When a 2D sheet of 1T-titanium(IV) selenide (4-layer) is calculated with PBE+D3(BJ), the D(E) averaged from about 0.2 eV below to about 0.2 eV above E$_{F}$ is 0.307 states/eV per atom.